monoclinic HfO2(-111) fluorinated to 18.3 F atoms/nm², Hf atom (bonded to 4 N, and to 2 F of the surface) of intact adsorbed Hf(NMe2)4, coverage 0.76 × 10¹⁴ cm⁻² by HSE06 ΔSCF on r²SCAN+rVV10 geometries (remark: its lab check passed, but had no case like this; the surface is metastable, as it has a lower form; its calibration, in a metal, may not carry over; a bond of the surface opens; less sure for a transition metal in a compound) → Hf 4f7/2 core-level binding energy (CLBE, from the surface's pre-adsorption vacuum level, aligned to one measured peak) 23.16 eV